Calculated properties

With PET-OMat-S (machine-learned potential), we obtain for a (1 1 1) slab of cubic magnesium germanide (14.7 Å thick) a surface energy of 0.56 J/m2.
With HSE12s, we obtain for a slab model of the (101̄0) surface of NiCo₅Fe₆ (~10 Å thick ({211} of the parent cubic lattice), outermost Fe replaced by Ru) (remark: doubtful: the cells may differ in a second way, such as a distortion that only some of them made, so their differences needn't come from the stated change) a work function of 4.14 eV.
With r2SCAN+SOC, we obtain for a neutral Ba vacancy (9-fold site) in Ba3Ti2S7 (space group I4/mmm) (24-atom cell, from the pure elements) (remark: doubtful: it includes the strain energy of another functional's geometry) a defect formation energy of 7.25 eV.
Calculations on the neutral Ti vacancy (site 2 of 7) in Co₂Ti₁₃ (space group P1̄) (Ti-rich limit, 30-atom supercell) with BEEF-vdW (remark: doubtful: it includes the strain energy of another functional's geometry) yield a defect formation energy of 1.04 eV.
With HSE06, we obtain for an In atom occupying a Sn lattice site (site 2 of 5) in Sn₅Ge₈Si (space group Cm) (1/15 substitution) a calculated gap between filled and empty levels of 0.000 eV.
Calculations on a (1 0 0) slab of Nb₂TaC₃ (space group P4/nmm) (6.3 Å thick) with SG4 (remark: doubtful: it includes the strain energy of another functional's geometry) yield a surface energy of 3.54 J/m2.
With PET-MAD-S 1.6 (machine-learned potential), we obtain for a neutral In-on-Sr antisite in SrPt2ZnIn (space group I-4m2) (25-atom cell, from the pure elements) a defect formation energy of 2.36 eV.
Calculations on a freestanding sheet of Sb₂OSSe (space group C2/m) (2-layer-thick film) with HISS+SOC yield an electron affinity of 3.46 eV.